Simulation summary

At the rev-vdW-DF2 level, an ordered monolayer of the thiol C11H24OS (R-SH → RS* + H*, R = 11-hydroxyundecyl, H* on a surface anion) on bare AlN(10-10) (3.24 molecules per nm², 1 per cell) (remark: this kind of calculation missed its lab check) shows a molecular layer thickness, taken as the vertical distance from the uncoated surface's top atom to the layer's top atom, H not counted of 10.8 Å. At the harmonic transition-state theory on rev-vdW-DF2 level, conversion of the ring species cyclo[C(O)CHCHCHCHCH]* to cyclo[CCHCHCHCHCH]* with release of O* onto Rh(100) (remark: this method missed its lab check on barriers) shows a log10(k$_f$/s⁻¹) at 200 °C of -3.3, a log10(k$_f$/s⁻¹) at 300 °C of -0.4, a log10(k$_f$/s⁻¹) at 400 °C of 1.5 and a log10(k$_{rev}$/s⁻¹) at 300 °C, per site at unit coverages of 4.6. According to r²SCAN+rVV10, the reaction SiH2CH3* + H* → SiH2* + CH4(g) (elimination from an adsorbed fragment; the group's CH3 leaves with the other site's H) at neighbouring atoms of two dimers in one row (Ge-SiH2CH3 and Ge-H) on H-terminated Ge(001)-(2×1) except at the reaction site (2.56 nm² surface cell) (remark: not checked against measurements; a state with two lone dangling bonds may have a lower, spin-polarized form; its electronic state is in doubt; other bonds change too; the path's product lies well above the lowest) has an energy change of reaction, final state = separated products of 1.44 eV and an E$_{des}$ of the gaseous product of 0.07 eV. According to HISS, a hafnium-on-silicon substitution adjacent to a sodium interstitial defect (Hf$_{Si}$–Na$_{i}$) in low quartz (silicon dioxide) (spin-polarized, total moment 0 μB at charge state +1 and 1 μB at charge state 0) (remark: one charge is never the lowest (negative U)) has a generalised configuration coordinate offset ΔQ between the +1 and 0 charge states of 4.73 amu^½ Å and a maximum displacement of any atom between the q = +1 and q = 0 geometries of 0.41 Å. At the HISS level, an O vacancy holding two H in amorphous In-Ga oxide (In:Ga = 1:5) (mean value over the sites) (remark: a learned potential made the glass; not checked against measurements) shows a (2+/0) defect level below the bottom of the conduction band of 0.31 eV and a CTL (+2/0) depth from the CBM, including any downhill hop at each charge of 0.33 eV. According to HSE06, a mercury-on-silicon substitution (Hg$_{Si}$) in beta-silicon nitride (charge -1, spin 1/2, about Cs symmetry, nucleus: N with 2 Si at 1.65 to 1.66 Å and 1 Hg at 2.07 Å, 3.39 Å from the atom with the most spin, mean of 2 alike) has a p-orbital spin population in the atom's PAW sphere of 0.039 electrons. At the RPBE-D3//r²SCAN+rVV10 level, Ti(OiPr)4 adsorbed on bare In0.5Ga0.5As(110) (coverage 0.51 per nm², intact) (remark: the same calculation in r2SCAN+rVV10 missed its lab check; the alloy is an ordered stand-in) shows an adsorption energy (negative if bound) of -1.27 eV. At the PBEsol level, hafnium diboride (HfB$_2$) in #191 (AlB$_2$ structure, sheared on the (0001) plane in the [2-1-10] direction, all other stresses zero) (remark: not checked against measurements) shows an engineering shear strain γ at the ideal shear strength of 28 %.